| Crystal | Space group | Case | Functional | Remark | Result |
|---|---|---|---|---|---|
| monoclinic hafnia | - | (Nb_Hf + V_O) complex, O site with 3 Hf ligands, mean bond length 2.08 Å, net spin moment 1 μB when the charge is -2 and 2 μB when it is -3, metastable geometry at charge -2 | HSE06 | a lower electronic state was found; the spin is unsure; such energies were too low in their lab check | vertical electron photoionization energy of the defect in charge state -3 1.18 eV |
| beta-silicon nitride | - | Sb_Si defect, total spin moment of 0 μB in the -1 charge state and 1 μB in the -2 charge state | HSE06 | it has rearranged away from the named sites; such energies were too low in their lab check | vertical electron photoionization energy of the defect in charge state -2 1.78 eV; vertical emission energy for radiative hole capture at charge state -2 3.99 eV |
| monoclinic IGZO | P2/m | (Zn_Ga + V_O) complex, no cation disorder, O site with first shell of 2 Ga + 2 Zn at mean distance 1.99 Å, net spin moment 1 μB in charge state 0 and 0 μB in charge state -1 | HISS | one charge is never the lowest (negative U); such values missed their lab check | vertical electron photoionization energy of the defect in charge state -1 1.85 eV; vertical emission energy for radiative hole capture at charge state -1 2.20 eV |
| β-gallium(III) oxide | C2/m | (V_O + V_O) complex, 3-fold Ga-coordinated O site (mean distance 1.91 Å) and 3-fold Ga-coordinated O site (mean distance 1.87 Å), total magnetic moment 0 μB for q = +2 and 1 μB for q = +1 | HSE06 | one charge is never the lowest (negative U); such energies were too low in their lab check | vertical electron photoionization energy of the defect in charge state +1 2.05 eV |
| diamond cubic silicon | Fd-3m | Cl_i defect, total spin moment of 0 μB in the +1 charge state and 1 μB in the 0 charge state | HSE06 | depends on the cell's size; such energies were too low in their lab check | vertical electron photoionization energy of the defect in charge state 0 0.10 eV; vertical emission energy for radiative hole capture at charge state 0 1.04 eV; vertical photoionisation energy for hole release from charge state +1 1.10 eV |
| monoclinic zirconium dioxide | P2_1/c | In_Zr defect, total spin moment of 1 μB in the 0 charge state and 0 μB in the -1 charge state | DD-r2SCAN | the same atoms are lower as another defect; the host also self-traps holes; such values missed their lab check | vertical photoionisation energy for hole release from charge state 0 2.48 eV |
| cubic indium(III) oxide | - | O_i defect, total spin moment of 1 μB in the -1 charge state and 0 μB in the -2 charge state | HISS | one charge is never the lowest (negative U); such values missed their lab check | vertical electron photoionization energy of the defect in charge state -2 2.42 eV |
| A-lanthana | - | Mn_La defect, M_tot = 3 μ_B at q = +1, M_tot = 4 μ_B at q = 0, metastable state at q = +1 | HSE06 | one charge is never the lowest (negative U); may be a broken-symmetry spin state; the host also self-traps holes; such energies were too low in their lab check | vertical photoionisation energy for hole release from charge state +1 1.77 eV |
| alpha-quartz silica | - | H_i defect, total spin moment of 0 μB in the +1 charge state and 1 μB in the 0 charge state | DD-r2SCAN | one charge is never the lowest (negative U); such values missed their lab check | vertical electron photoionization energy of the defect in charge state 0 9.30 eV; vertical emission energy for radiative hole capture at charge state 0 1.29 eV |
| alpha-aluminum oxide | R-3c | Hf_Al defect, total spin moment of 0 μB in the -1 charge state and 1 μB in the -2 charge state | HSE06 | such energies were too low in their lab check | vertical electron photoionization energy of the defect in charge state -2 1.60 eV; vertical emission energy for radiative hole capture at charge state -2 6.51 eV |
| wurtzite GaN | P63mc | interstitial Rh, net spin 1 μB at charge 0 and 0 μB at charge -1, in a metastable form at charge 0 | r²SCAN | such energies were too low in their lab check | vertical electron photoionization energy of the defect in charge state -1 0.93 eV; vertical emission energy for radiative hole capture at charge state -1 1.43 eV |
| 4H-SiC | P63mc | interstitial N, net spin 1 μB at charge 0 and 0 μB at charge -1, in a metastable form at charge -1 | r²SCAN | such energies were too low in their lab check | vertical electron photoionization energy of the defect in charge state -1 1.60 eV; vertical emission energy for radiative hole capture at charge state -1 1.01 eV |